According to HSE06 on r2SCAN geometries, an O atom (bonded to 1 Ga and 2 Zn; 3.40 Å from the defect) at an O vacancy holding one H (charge +1; as H on metal; the missing O was bonded to 1 Ga and 2 Zn; nearest metals Zn at 1.8 Å, Zn at 2.6 Å, Ga at 3.5 Å, Zn at 3.6 Å and Zn at 3.6 Å) in amorphous InGaZnO4 (a-InGaZnO4) (remark: such values missed their lab check; a learned potential made the glass; includes a lasting rearrangement of the glass) has an oxygen-17 quadrupolar coupling C_Q of 4.44 MHz.